DFT results

Pd5GaAs (P4/mmm, tetragonal) by PBEsol => density of states within about 0.2 eV of the Fermi level 0.124 states/eV per atom
Au2PbSnO4 (P-3m1, trigonal), P = 2.5 GPa by PW91 => density of states within about 0.2 eV of the Fermi level 0.356 states/eV per atom